r2SCAN+rVV10//rev-vdW-DF2 gives CN/CoSi2(111) adlayer system with Si termination (1.12 nm² cell) (remark: not checked against measurements; the surface itself rearranges; at best metastable in rev-vdW-DF2) a mean formation energy per adsorbate (11.7 per nm², against CH4(g), NH3(g) and H2(g)) of 3.20 eV and a mean formation energy per adsorbate (13.5 per nm², against CH4(g), NH3(g) and H2(g)) of 3.58 eV. r2SCAN+rVV10 gives P21/c Hf0.5Zr0.5O2 with 6.25% of the cations replaced by Ti (clamped to the polar phase's (001) plane at -3% biaxial strain, in its own lowest orientation, one quasi-random Hf15Zr15Ti2O64 cell) an effective coordination number of Ti of 5.8, a mean bond length of Ti of 1.989 Å, an effective coordination number of Hf of 6.6, a mean bond length of Hf of 2.101 Å, an effective coordination number of Zr of 6.6 and a mean bond length of Zr of 2.110 Å. r2SCAN+rVV10 gives a shorted capacitor of wurtzite AlN (0001) between W(110) electrodes (8 cation planes thick, bcc W strained to fit the film, abrupt single-domain model, at the interface that the polarization points toward) (remark: not checked against measurements) a distance from the film's outermost cations to the electrode's first plane of 2.59 Å, a buckling of the electrode's first plane of 0.10 Å, a Bader charge of the nearer half of the electrode of -4.55 e/nm², a mean Bader charge of the film's outermost N of -2.39 e and a greatest height of the film's N beyond its outermost cations of -0.60 Å. PBEsol gives randomly distributed substitutional Ti on Si sites in orthorhombic TiSi [Pnma, No. 62] (3.1 per 100 lattice sites, or 6% of the Si sites) (remark: run without spin, though such a defect may be magnetic) a density of states at the Fermi level of 0.53 states/(eV atom). harmonic transition-state theory on r2SCAN+rVV10//rev-vdW-DF2 gives CH3CH(CH2)NC(CH2)NC(CH3)CH3(ads) → CH3CH(CH2)NC(CH2)N(ads) + CH3CCH3(ads) on mixed-terminated (Ni/Si) NiSi(111) (remark: the same calculation in rev-vdW-DF2 missed its lab check on barriers) a log10 of the backward rate constant in s⁻¹ (300 °C, per site at unit coverages) of 1.4. rev-vdW-DF2 gives CH3N(C)CH2CNCH2* → CH3N(C)CH2CNCH* + H* on Co(0001) (remark: this method missed its lab check) an activation barrier from the adsorbed reactant of 0.56 eV. r2SCAN predicts that the N-S pair (interstitial N and S on Cu's site) in Cu [Fm-3m] (108-site supercell, 2.74 Å apart, sharing no host neighbours, N beside 5 Cu) has a displacement of S off the lattice site of 0.70 Å. r2SCAN gives an O atom (bonded to 1 In, 1 Ga and 2 Zn; 3.00 Å from the defect) at interstitial H (charge -1; as H on metal; nearest metals Zn at 1.7 Å, Zn at 1.7 Å, Zn at 2.9 Å, Ga at 3.0 Å and Zn at 3.3 Å) in amorphous multicomponent oxide with In, Ga and Zn cations in a mole ratio of 1:3:6 (remark: such values missed their lab check; a learned potential made the glass; usually not the lowest form at this charge; includes a lasting rearrangement of the glass; the sign means little, as η is near 1) a quadrupole coupling C_Q of ¹⁷O of -1.52 MHz and a field-gradient asymmetry η of 0.99. B2GP-PLYP-D3(BJ)//ωB97X-D3(BJ) predicts that the gas-phase dissociation SeCl(SH) → SeCl + SH (remark: not checked against measurements) has a bond dissociation energy at 0 K of 2.33 eV. r2SCAN predicts that N on O's site next to interstitial H in cubic Sc2O3 [Ia-3] (charge 0, C1 symmetry, local vibrational mode: the highest of 2, mainly a stretch of N-H) has an anharmonic fundamental wavenumber (along this mode alone) of 3155 cm-1, an anharmonic first-overtone wavenumber of 6143 cm-1, an anharmonic fundamental wavenumber (with D in place of H) of 2336 cm-1, an anharmonic H/D wavenumber ratio of 1.350 and an anharmonic change of the wavenumber (from the harmonic one) of -4.9 %. HSE06-D3(BJ)//r2SCAN+rVV10 predicts that the reaction O-H* + HfCl4 → O-HfCl3* + HCl at a full inhibitor layer of aniline (bound by aniline + OH* → C6H6N* + H2O; 4.5 per nm²), less one molecule per cell, on amorphous Al2O3 with 7.2 OH per nm² (1.11 nm² cell) (remark: not checked against measurements; one patch of a glass that a learned potential made; the slab has a lower form) has a reaction energy (from the separated reactants to the separated products) of -0.97 eV. r2SCAN+rVV10 predicts that an unsupported (110) nanosheet comprising 6 cationic layers of t-HfO2 (P42/nmc) (indexed on a 3.6 × 3.6 × 5.2 Å cell, with 1 NH3 taken up on each face per 26 Å² cell) (remark: not checked against measurements; the film left that phase as it relaxed, and what it became depends on the search) has a spacing between cation layers 1 and 2 (counted from the surface, mean of both faces) of 2.625 Å, a spacing between cation layers 2 and 3 (counted from the surface, mean of both faces) of 2.631 Å and a spacing between cation layers 3 and 4 (counted from the surface, mean of both faces) of 2.632 Å.